DFT results

magnesium cadmium zinc telluride (MgCdZnTe$_3$) in P6$_3$mc, no. 186, (10$\bar{1}$0) facet, 11.6 Å thick by PBEsol → mean distance to the nearest neighbour 2.688 Å, distance between the film's outermost nuclei 9.849 Å, shortest distance between two atoms 2.524 Å